clean (100) surface of Si0.5Ge0.5 with a p(2×2) arrangement of buckled dimers, one impact of a neutral 50 eV Ar atom, incident along the normal, aimed at a point 0.1 Å from the highest Si atom, on a line that passes 0.10 Å from Si 0.9 Å below the top and 1.97 Å from Ge 3.1 Å below the top, slab at 0 K by r2SCAN molecular dynamics (remark: not checked against measurements; the slab is thin for this impact; one trajectory, not a mean) -> kinetic energy of the scattered Ar 0.98 eV, percentage of initial kinetic energy retained by the reflected argon 2.0 %, kinetic energy of the Si ejected from the back 1.98 eV, exit angle of the Si ejected from the back (from the normal) 50 degrees, angle between the outgoing direction of the reflected Ar and the surface normal 11 °, angle between the incident and final velocities of the scattered Ar 169 °
low-quartz SiO2(0001) with 2.8 HCl per nm² in addition to 9.7 geminal silanols per nm², one impact of a neutral 50 eV Ar atom, incident along the normal, on a line that passes 1.88 Å from Cl 2.1 Å above the top and 0.48 Å from H 0.6 Å above the top, slab at 0 K by r2SCAN molecular dynamics (remark: not checked against measurements; the total energy wasn't well conserved; the slab is thin for this impact; one trajectory, not a mean) -> kinetic energy of the scattered Ar 1.39 eV, percentage of initial kinetic energy retained by the reflected argon 2.8 %, kinetic energy of the HCl (loose before the impact) ejected from the front (the lower of its 2 distinct values) 0.06 eV, kinetic energy of the HCl (loose before the impact) ejected from the front (the higher of its 2 distinct values) 1.96 eV, rotational and vibrational kinetic energy of the HCl (loose before the impact) ejected from the front (as it comes clear, the lower of its 2 distinct values) 0.03 eV, rotational and vibrational kinetic energy of the HCl (loose before the impact) ejected from the front (as it comes clear, the higher of its 2 distinct values) 0.14 eV
clean TiN(100), one impact of a neutral 35 eV Ar atom, polar angle 0°, aim offset 0.1 Å from the middle of the largest open gap between the top atoms, incoming line 1.40 Å from N (top) and 1.58 Å from N (top), 0 K substrate by r2SCAN molecular dynamics (remark: not checked against measurements; one trajectory, not a mean) -> kinetic energy of the scattered Ar 6.84 eV, percentage of initial kinetic energy retained by the reflected argon 19.5 %, angle between the outgoing direction of the reflected Ar and the surface normal 4 °, angle between the incident and final velocities of the scattered Ar 176 °
chlorinated m-HfO2(-111) with 2.3 terminal Cl and 6.9 bridging Cl per nm², one impact of a neutral 25 eV Ar atom, incident along the normal, aimed at a point 0.1 Å from the highest Hf atom, on a line that passes 0.10 Å from Hf at the top and 1.27 Å from O 1.5 Å below the top, slab at 0 K by r2SCAN molecular dynamics (remark: not checked against measurements; the total energy wasn't well conserved; one trajectory, not a mean) -> kinetic energy of the scattered Ar 9.22 eV, percentage of initial kinetic energy retained by the reflected argon 36.9 %